Computed values

Formula; Symmetry; Theory; Remark; Result
Pt3DyB; P4mm; r2SCAN+SOC; The undoped crystal's own electrons and holes change the coefficient by 10 μV/K or more up to 10²¹ per cm³ at 300 K, up to 10²¹ at 600 K and up to 10²¹ at 900 K, and the second set's often at heavier doping and lower temperature too. Those values, of which some even have their sign reversed, hang on the overlap, and on giving electrons and holes the same relaxation time. r2SCAN can close a real gap. In the DFT code and without spin-orbit coupling, HSE06 gives these bands no gap; "undoped thermopower S at room temperature with relaxation time inversely proportional to the DOS -5 uV/K; undoped thermopower S at 600 K with relaxation time inversely proportional to the DOS -4 uV/K; undoped thermopower S at 900 K with relaxation time inversely proportional to the DOS -4 uV/K"
IrNbGe; Pnma; r2SCAN+SOC; The undoped crystal's own electrons and holes change the coefficient by 10 μV/K or more up to 10²¹ per cm³ at 300 K, up to 10²¹ at 600 K and up to 10²¹ at 900 K, and the second set's often at heavier doping and lower temperature too. Those values, of which some even have their sign reversed, hang on the overlap, and on giving electrons and holes the same relaxation time; "undoped thermopower S at room temperature with relaxation time inversely proportional to the DOS -9 uV/K; undoped thermopower S at 600 K with relaxation time inversely proportional to the DOS -12 uV/K; undoped thermopower S at 900 K with relaxation time inversely proportional to the DOS -9 uV/K"
AgInGeTe4; I-4; r2SCAN+SOC; The undoped crystal's own electrons and holes change the coefficient by 10 μV/K or more up to 10¹⁸ per cm³ at 900 K, and the second set's often at heavier doping and lower temperature too. Those values hang on the gap, and on giving electrons and holes the same relaxation time. r2SCAN usually makes a gap too narrow. HSE06 gives these bands a gap of 1.10 eV; "undoped thermopower S at 600 K with relaxation time inversely proportional to the DOS 134 uV/K; undoped thermopower S at 900 K with relaxation time inversely proportional to the DOS 133 uV/K"
TiBaN2; P4/nmm; HSE06+SOC; -; undoped thermopower S at 900 K with relaxation time inversely proportional to the DOS -936 uV/K
CuHg2GaTe4; I-42m; r2SCAN+SOC; The undoped crystal's own electrons and holes change the coefficient by 10 μV/K or more up to 10¹⁹ per cm³ at 300 K, up to 10¹⁹ at 600 K and up to 10²⁰ at 900 K, and the second set's often at heavier doping and lower temperature too. Those values, of which some even have their sign reversed, hang on the gap, and on giving electrons and holes the same relaxation time. r2SCAN usually makes a gap too narrow; "undoped thermopower S at room temperature with relaxation time inversely proportional to the DOS -88 uV/K; undoped thermopower S at 600 K with relaxation time inversely proportional to the DOS -57 uV/K; undoped thermopower S at 900 K with relaxation time inversely proportional to the DOS -44 uV/K"
VCu2RbS4; Ama2; r2SCAN+SOC; The undoped crystal's own electrons and holes change the coefficient by 10 μV/K or more up to 10¹⁸ per cm³ at 900 K, and the second set's often at heavier doping and lower temperature too. Those values hang on the gap, and on giving electrons and holes the same relaxation time. r2SCAN usually makes a gap too narrow. HSE06 gives these bands a gap of 2.13 eV; "undoped thermopower S at 600 K with relaxation time inversely proportional to the DOS 876 uV/K; undoped thermopower S at 900 K with relaxation time inversely proportional to the DOS 632 uV/K"
AlTh2H4; I4/mcm; r2SCAN+SOC; The undoped crystal's own electrons and holes change the coefficient by 10 μV/K or more up to 10²¹ per cm³ at 300 K, up to 10²¹ at 600 K and up to 10²¹ at 900 K, and the second set's often at heavier doping and lower temperature too. Those values hang on the overlap, and on giving electrons and holes the same relaxation time. r2SCAN can close a real gap. HSE06 gives these bands no gap; "undoped thermopower S at room temperature with relaxation time inversely proportional to the DOS 2 uV/K; undoped thermopower S at 600 K with relaxation time inversely proportional to the DOS 1 uV/K; undoped thermopower S at 900 K with relaxation time inversely proportional to the DOS 3 uV/K"
Cu7BaK3S6; C2/m; r2SCAN+SOC; The undoped crystal's own electrons and holes change the coefficient by 10 μV/K or more up to 10¹⁸ per cm³ at 300 K, up to 10¹⁹ at 600 K and up to 10²⁰ at 900 K, and the second set's often at heavier doping and lower temperature too. Those values, of which some even have their sign reversed, hang on the gap, and on giving electrons and holes the same relaxation time. r2SCAN usually makes a gap too narrow. HSE06 gives these bands a gap of 1.12 eV; "undoped thermopower S at room temperature with relaxation time inversely proportional to the DOS -341 uV/K; undoped thermopower S at 600 K with relaxation time inversely proportional to the DOS -271 uV/K; undoped thermopower S at 900 K with relaxation time inversely proportional to the DOS -221 uV/K"